Calculated properties

crystal	space group	case	method	result
MgZn3S2Te2	#5	uniaxial [100] strain of +0.8%	HSE06 hybrid DFT	calculated band-gap energy 2.62 eV
TiRhAg	C2/c	-	r2SCAN+SOC	average DOS within approximately ±0.2 eV of the Fermi level 0.461 states/eV per atom
LaAuZnSb2	#156	-	PET-MAD-S 1.6 (machine-learned potential)	ΔEf -0.68 eV/atom
Cs3KAuI2Cl	#6	using the Cs3RbAuI2Cl cell parameters	AK13	⟨ε∞⟩ 2.449; n∞ (orientational average) 1.565